Calculated properties

compound  symmetry  functional  remark  energy relative to the composition-weighted average of KAg3Se2 and TlAg3Se2 in their C2/m forms [meV atom⁻¹]
monoclinic KTlAg6Se4  Cm, No. 8  PBEsol  doubtful: it includes the strain energy of another functional's geometry  -0.397